PBEsol+DMFT gives CaLaPdGa [F-43m] a max. long-lived d moment (PM state) of 0.018 Bohr magnetons, a maximum short-time (τ = 0) d-shell moment of 0.649 Bohr magnetons and a mass enhancement factor of 1.005.

PBEsol+DMFT predicts that titanium(II) telluride [Pnma, no. 62] has a max. long-lived d moment (PM state) of 0.259 Bohr magnetons, a maximum short-time (τ = 0) d-shell moment of 1.707 Bohr magnetons and a mass enhancement factor of 1.355.

PBEsol+DMFT gives NbVPd8 [Cmmm, no. 65] a max. long-lived d moment (PM state) of 0.746 Bohr magnetons, a maximum short-time (τ = 0) d-shell moment of 2.053 Bohr magnetons and a mass enhancement factor of 1.290.

PBEsol+DMFT gives VW [P4/nmm, no. 129] a max. long-lived d moment (PM state) of 0.179 Bohr magnetons, a maximum short-time (τ = 0) d-shell moment of 1.841 Bohr magnetons and a mass enhancement factor of 1.174.

PBEsol+DMFT predicts that NiPdIn4 [P4/mmm, no. 123] has a max. long-lived d moment (PM state) of 0.047 Bohr magnetons, a maximum short-time (τ = 0) d-shell moment of 0.948 Bohr magnetons and a mass enhancement factor of 1.081.

PBEsol+DMFT gives Cd2TiSe2S2 [Fmm2, no. 42] (in the unit cell of Cd2SnSe2S2) a max. long-lived d moment (PM state) of 0.000 Bohr magnetons and a maximum short-time (τ = 0) d-shell moment of 1.471 Bohr magnetons.

PBEsol+DMFT gives NaFePb2O6 [R3] a max. long-lived d moment (PM state) of 2.878 Bohr magnetons and a maximum short-time (τ = 0) d-shell moment of 3.134 Bohr magnetons.

PBEsol+DMFT predicts that AuCuF6 [R-3] (+4.5% shear strain between [0001] and [11-20]) has a max. long-lived d moment (PM state) of 0.360 Bohr magnetons and a maximum short-time (τ = 0) d-shell moment of 0.983 Bohr magnetons.

PBEsol+DMFT predicts that ZrTiLiIn [P4mm, no. 99] has a max. long-lived d moment (PM state) of 0.273 Bohr magnetons, a maximum short-time (τ = 0) d-shell moment of 1.732 Bohr magnetons and a mass enhancement factor of 1.181.

PBEsol+DMFT predicts that Pt2Pd3 [I4/mmm, no. 139] (+1.5% biaxial strain in (110), no Poisson relaxation) has a max. long-lived d moment (PM state) of 0.106 Bohr magnetons, a maximum short-time (τ = 0) d-shell moment of 0.783 Bohr magnetons and a mass enhancement factor of 1.098.

PBEsol+DMFT predicts that MgCuO2 [Cmme, no. 67] (-3% strain applied along the [010] axis) has a max. long-lived d moment (PM state) of 0.856 Bohr magnetons and a maximum short-time (τ = 0) d-shell moment of 0.934 Bohr magnetons.

PBEsol+DMFT gives NbWAl [Imma] a max. long-lived d moment (PM state) of 0.130 Bohr magnetons, a maximum short-time (τ = 0) d-shell moment of 1.743 Bohr magnetons and a mass enhancement factor of 1.074.

PBEsol+DMFT predicts that CrFeF6 [R-3, no. 148] (remark: not the ground state) has a max. long-lived d moment (PM state) of 4.822 Bohr magnetons and a maximum short-time (τ = 0) d-shell moment of 4.839 Bohr magnetons.

PBEsol+DMFT predicts that AlTiSiN [P63mc] has a max. long-lived d moment (PM state) of 0.206 Bohr magnetons, a maximum short-time (τ = 0) d-shell moment of 1.622 Bohr magnetons and a mass enhancement factor of 1.174.

PBEsol+DMFT gives MnGa2 [P4/mmm, no. 123] a max. long-lived d moment (PM state) of 1.500 Bohr magnetons, a maximum short-time (τ = 0) d-shell moment of 2.403 Bohr magnetons and a mass enhancement factor of 3.396.

PBEsol+DMFT gives Cu3Au-type Mn3Ge (-2.4% strain applied along the [001] axis) a max. long-lived d moment (PM state) of 2.862 Bohr magnetons and a maximum short-time (τ = 0) d-shell moment of 3.213 Bohr magnetons.

PBEsol+DMFT predicts that Ti2MoAl [Fm-3m, no. 225] has a max. long-lived d moment (PM state) of 0.123 Bohr magnetons, a maximum short-time (τ = 0) d-shell moment of 1.665 Bohr magnetons and a mass enhancement factor of 1.148.

PBEsol+DMFT gives PbInFeF6 [P3m1, no. 156] a max. long-lived d moment (PM state) of 4.831 Bohr magnetons and a maximum short-time (τ = 0) d-shell moment of 4.847 Bohr magnetons.

PBEsol+DMFT gives B19 TiAu [Pmma] a max. long-lived d moment (PM state) of 0.584 Bohr magnetons, a maximum short-time (τ = 0) d-shell moment of 1.746 Bohr magnetons and a mass enhancement factor of 1.624.

PBEsol+DMFT predicts that CsCuAlF6 [C2] (on the lattice of CsAgAlF6) has a max. long-lived d moment (PM state) of 0.980 Bohr magnetons and a maximum short-time (τ = 0) d-shell moment of 0.991 Bohr magnetons.

PBEsol+DMFT gives L12 TiAl3 [Pm-3m] a max. long-lived d moment (PM state) of 0.174 Bohr magnetons, a maximum short-time (τ = 0) d-shell moment of 1.655 Bohr magnetons and a mass enhancement factor of 1.128.

PBEsol+DMFT predicts that B2 MnPd [Pm-3m] (+2% biaxial strain in the (110) plane) (remark: not the ground state) has a max. long-lived d moment (PM state) of 3.997 Bohr magnetons and a maximum short-time (τ = 0) d-shell moment of 4.071 Bohr magnetons.

PBEsol+DMFT predicts that NaRhSSe [R3m, no. 160] has a max. long-lived d moment (PM state) of 0.016 Bohr magnetons and a maximum short-time (τ = 0) d-shell moment of 1.161 Bohr magnetons.

PBEsol+DMFT predicts that TiTa2C3 [C2/m] has a max. long-lived d moment (PM state) of 0.055 Bohr magnetons, a maximum short-time (τ = 0) d-shell moment of 1.506 Bohr magnetons and a mass enhancement factor of 1.034.